Computed values

Crystal; System; Functional; Remark; Result
transition state in the aqueous cleavage of the Si-Ge bond of SiH2(GeH3)-GeH3 (a cluster model of SiGe) by HF; "no further explicit waters, etchant at 1 mol/L, direct path with no adduct; at this point: Si-F forms, Si-Ge breaks and H transfer"; ωB97M-V/SMD//B3LYP-D4; -; "Wiberg bond order (WBO) of the silicon–germanium bond to the leaving group 0.39; IAO atomic charge at the Si centre 0.55 e; IAO partial charge of the leaving germanium atom 0.49 e; Wiberg bond order of the Si–F bond being formed 0.09"
CH2CCH on Al/Cu-terminated η2-CuAl(001) (axis setting b < c < a); -; RPBE//rev-vdW-DF2; the same calculation in rev-vdW-DF2 missed its lab check; formation energy w.r.t. CH4(g) + H2(g) 4.30 eV